{"formula": "BiSbBr₆", "case": "2D form", "xc": "DFT (PBEsol)", "theoretical lowest direct band-gap energy E_dir [eV]": 2.634}